{"formula": "Sr₂RuNbO₆", "sg": "I4/m", "case": "neutral antisite niobium on the strontium sublattice (Nb_Sr), simulation box of 30 atoms", "xc": "MS2", "electronic DOS in a window of about ±0.4 eV centered on the Fermi energy [states/eV per atom]": 0.145, "DOS spin polarization near E_F [%]": 15.35, "total spin magnetic moment of the cell [μB]": 0.570, "maximum spin magnetic moment on a single atom [μB]": 0.306}
{"formula": "rock-salt TiN", "sg": "Fm-3m", "case": "(110) surface, 9.0 Å film", "xc": "DFT-PBE", "surface energy per unit area [J m-2]": 2.60}
{"formula": "TaNiSi", "sg": "F4̄3m", "case": "(110) face, film thickness 6.0 Å", "xc": "DFT-PBE", "vacuum work function [eV]": 4.67}
{"formula": "calcium chromate", "sg": "I4₁/amd", "case": "(110) face, film thickness 10.4 Å", "xc": "DFT-PBE", "remark": "doubtful", "theoretical minimum vertical band gap [eV]": 2.211}
{"formula": "PdNiGe₂", "sg": "Pmn2₁", "case": "(100) face, film thickness 7.0 Å", "xc": "PET-OMat-S (machine-learned potential)", "surface energy per unit area [J m-2]": 1.10}
{"formula": "Cs2PtCl6", "sg": "Fm-3m", "case": "Se substituting for Cl, 1 in 24", "xc": "DFT-PBE", "lattice parameter a [angstrom]": 10.61, "mean separation between the doped site and its nearest neighbour (NN) [angstrom]": 2.429, "lattice volume change on a per-atom basis [%]": 0.432}
{"formula": "nisbite (nickel diantimonide)", "case": "neutral antimony interstitial (Sbᵢ), in the nickel-rich limit, using a cell of 24 atoms", "xc": "AM05", "remark": "doubtful: it includes the strain energy of another functional's geometry", "formation enthalpy [eV]": 2.22}
{"formula": "LaBiAl₂O₆", "sg": "P4/mmm", "xc": "DFT-r2SCAN", "direction-averaged hole mass m_h (harmonic mean) [m_e]": 1.156, "LaAlO₃–BiAlO₃ mixing energy (Pm3̄m endmembers as reference) [meV atom⁻¹]": -2.651}